First-principles data

Crystal; Symmetry; System; Functional; Result
rhombohedral NiMnCr₂O₆; R3; -; r²SCAN+U; "theoretical density 5.42 g/cm^3; decomposition energy (negative if stable) 24 meV per atom"
Gd2CoIrB4; P21/m; temperature: 300; HSE06; "four-phonon scattering fraction for heat-carrying phonons at room temperature (BTE, HSE06) 2.6 %; Λ at κ_cum/κL = 0.5 (HSE06 phonon BTE, 300 K) 111.0 nm"